DFT results

Zn4Sc2MgCa(10-10) surface (space group R-3m), film 4.1 angstroms in thickness
functional: HSE06 hybrid DFT
work function: 3.20 eV

SnGaAu4Sb2(100) surface (space group I4/mmm), film 5.6 angstroms in thickness
functional: HISS
work function: 4.55 eV

GaHf6P2(10-10) surface (space group P-62m), film 18.5 angstroms in thickness
functional: HISS
work function: 3.68 eV

RhFe5, thin film exposing the (100) face, ~13 Å thick, outermost Fe replaced by Ni
functional: GGA-PBEsol
work function: 4.72 eV

Al2Ni(100) surface (space group Immm), film 6.2 angstroms in thickness
functional: HSE06 hybrid DFT
remark: doubtful: the k-mesh, or the interpolation on it, may be too coarse
work function: 4.58 eV

Al3NiCa3Si2(10-10) surface (space group P-62m), film 17.7 angstroms in thickness
functional: r2SCAN+rVV10
work function: 3.08 eV

HfCuZn (space group P-6m2), (11-20) surface, 12.8 Å film
functional: DFT-LDA
work function: 4.68 eV

TaRh6Pt5 (space group Cmmm), (010) surface, 11.6 Å film
functional: r2SCAN meta-GGA
work function: 5.16 eV